{"formula": "α-quartz SiO2", "sg": "P3221", "case": "As on Si's site next to a vacancy of O, charge 0, spin 1/2, about C1 symmetry, nucleus: O with 2 Si at 1.62 Å, 1.62 Å from the atom with the most spin, the higher in isotropic coupling's size of 2 such", "xc": "hybrid DFT (HSE06)", "¹⁷O isotropic hyperfine coupling constant [MHz]": -61.4, "anisotropic ¹⁷O hyperfine coupling constant b (A∥ = a + 2b) [MHz]": -11.1, "¹⁷O quadrupolar coupling constant C_Q [MHz]": -4.96, "asymmetry parameter η": 0.29, "net spin within the atom's Voronoi cell [electrons]": 0.069, "s-projected spin magnetization within the atom's PAW sphere [electrons]": 0.007}